According to HSE06, LaNaSe$_2$ (#166) has a calculated direct band gap of 3.482 eV. At the HSE06 level, the (010) surface of Ca2AlTaO6 (P21/c) (10.8 Å film) shows a calculated direct band gap of 4.945 eV. At the r²SCAN+SOC level, the (101) surface of Sr2Sb2Te (I4/mmm) (16.6 Å film) (remark: doubtful: the gap is so narrow that the bands may be crossed or inverted) shows a calculated direct band gap of 0.043 eV. At the TASK level, a (11$\bar{2}$0) slab of HgCd$_2$SSe$_2$ (#156) (10.6 Å film) shows a calculated direct band gap of 1.861 eV.